PBE+D3 run on ordered InGaSb0.75As0.25Bi (R3m) (remark: doubtful: it includes the strain energy of another functional's geometry) finished: ΔE_mix vs. R3m InGaSbBi and R3m InGaAsBi = 12.74 meV atom⁻¹